First-principles data

crystal	system	theory	remark	result
pristine (0001) facet of α-phase Al2O3	surface Al atom (bonded to 3 O, and to Cl of the adsorbate; 0.3 Å above the adsorbate-free surface's top heavy atom) beside intact adsorbed BCl3, coverage 0.73 per nm²	HSE06 ΔSCF on r2SCAN+rVV10 geometries	its lab check passed, but had no case like this; its calibration, in a metal, may not carry over; at best metastable, as a reacted form is lower; a bond of the surface opens	aluminum 2p3/2 ionisation energy referred to the adsorbate-free surface's vacuum level after calibration against a single measured line 78.92 eV
clean (111) surface of aluminum	surface Al atom (bonded to 6 Al, and to C of the adsorbate; 0.6 Å above the adsorbate-free surface's top heavy atom) beside reacted InMe3 (split into C2H6In (on Al) and CH3 (on Al)), coverage 0.91 per nm²	PBEsol ΔSCF on r2SCAN+rVV10 geometries	its lab check passed, but had no case like this; other products may be lower	Al 2p3/2 binding energy (referenced to the Fermi level, calibrated to one measured line) 72.61 eV; Al 2p3/2 relative binding energy (substrate line set to zero) -0.03 eV
bare RuAl(110)	surface Al atom (bonded to 6 Ru and 4 Al, and to O of the adsorbate; level with the adsorbate-free surface's top heavy atom) beside intact adsorbed acetylacetone (enol), coverage 1.00 per nm²	r2SCAN ΔSCF on r2SCAN+rVV10 geometries	its lab check passed, but had no case like this; its calibration, in a metal, may not carry over	Al 2p3/2 binding energy (referenced to the Fermi level, calibrated to one measured line) 72.27 eV
amorphous SiO2 with 4.1 OH groups/nm²	Al atom (bonded to C and 2 Cl, and to O of the surface) of intact adsorbed AlMeCl2, coverage 0.69 per nm²	r2SCAN ΔSCF on r2SCAN+rVV10 geometries	its lab check passed, but had no case like this; one small patch, and a learned potential made the glass; the surface is metastable, as it has a lower form; its calibration, in a metal, may not carry over	aluminum 2p3/2 ionisation energy referred to the adsorbate-free surface's vacuum level after calibration against a single measured line 80.19 eV
clean (110) surface of NiAl	surface Al atom (bonded to 6 Ni and 4 Al, and to C of the adsorbate; level with the adsorbate-free surface's top heavy atom; one of 2 alike) beside intact adsorbed CF, coverage 1.08 per nm²	r2SCAN ΔSCF on r2SCAN+rVV10 geometries	its lab check passed, but had no case like this; its calibration, in a metal, may not carry over; at best metastable, as a reacted form is lower	Al 2p3/2 binding energy (referenced to the Fermi level, calibrated to one measured line) 72.53 eV
clean (10-10) surface of AlN	Al atom (in AlCl2; bonded to 2 Cl, and to 2 N and Al of the surface) of reacted AlCl3 (split into AlCl2 (on Al and N) and Cl (on Al)), coverage 1.08 per nm²	HSE06 ΔSCF on r2SCAN+rVV10 geometries	its lab check passed, but had no case like this; its calibration, in a metal, may not carry over; other products may be lower	aluminum 2p3/2 ionisation energy referred to the adsorbate-free surface's vacuum level after calibration against a single measured line 79.80 eV